First-principles data

[vdW-DF2] Ca(OH)2 in No. 164: formation energy = -2.05 eV per atom [experiment: formation enthalpy -986.59 kJ/mol (298 K)]